When CsTlSnCl6 (F-43m) is calculated with PBEsol, the mean atomic volume is 28.7 A^3/atom.
When a neutral O vacancy (next to 2 Ir and 1 Ti) in WTiIr2O8 (Immm, orthorhombic) (24 atoms per supercell, pure elements as reference) is calculated with r2SCAN, the defect formation enthalpy ΔHf is 3.90 eV.
We ran optB88-vdW on the (11-20) surface of TaNbCN (R3m) (7.9 Å film) and found that its mean density of states in a window of roughly ±0.2 eV centred on EF is 0.403 states/eV per atom.
When Pd substituting for Ni in PtNiSi2 (Pmn21) (under -3.6% of biaxial strain in the (010) plane (on the ordered crystal's own axes), 25% Pd) is calculated with PBE, the unit cell dimension a is 3.395 Å, the length of lattice vector b is 5.720 Å, the unit-cell parameter c is 5.627 Å, the mean distance between the dopant and its 10 nearest neighbours is 2.650 Å and the atomic volume change ΔΩ/Ω0 is 1.732 %.
Experiment gives Ag (Fm-3m) a mean surface energy of 1.14 J/m² (crystal-vapour). We ran PBE on the (111) 3C-Ag surface (4.7 Å thick) (remark: doubtful: it includes the strain energy of another functional's geometry) and found that its surface energy σ is 0.68 J/m2.
We ran PBEsol on a substitutional Cl impurity at the F site in rock-salt NaF (Fm-3m, cubic) (1 of 16 replaced) and found that its unit cell dimension a is 4.708 Å, its mean distance between the dopant and its 6 nearest neighbours is 2.529 Å and its atomic volume change ΔΩ/Ω0 is 5.275 %.
We ran PBEsol+U on the (11-20) surface of HgZnSSe (P3m1) (8.0 Å film) and found that its ionization potential (IP) is 5.68 eV.
We ran r2SCAN on GaB5Sb2As4 (Cm, monoclinic) and found that its calculated density is 5.584 g/cm^3, its mean NN distance is 2.140 Å, its unit cell dimension a is 13.46 Å, its length of lattice vector b is 3.576 Å, its unit-cell parameter c is 8.572 Å and its conventional unit cell angle β is 105.9 degrees.
When ordered Al0.75In0.25P0.25As0.75 (Pm, monoclinic) is calculated with PBEsol, the unit cell dimension a is 6.644 Å, the length of lattice vector b is 4.034 Å and the unit-cell parameter c is 6.979 Å.
In experiments on Au (Fm-3m), the mean surface energy is 1.41 J/m² (at melting point, in vacuum, zero creep). When the (110) face-centered cubic Au surface (4.3 Å thick) is calculated with PBEsol, the surface energy σ is 1.29 J/m2.
We ran PBEsol on a substitutional N impurity at the O site (6-fold site) in Sr2ZrRuO6 (I4/m, tetragonal) (N doping level: 16.7%) and found that its mean density of states in a window of roughly ±0.4 eV centred on EF is 0.385 states/eV per atom, its spin polarization ratio near the Fermi energy is 6.49 %, its total spin magnetic moment of the cell is 1.881 μ_B and its highest spin magnetic moment among all atomic sites is 0.744 μ_B.
We ran PBEsol on ordered Na0.5Li0.5MgF3 (Amm2, orthorhombic) and found that its heat of formation is -3.24 eV per atom.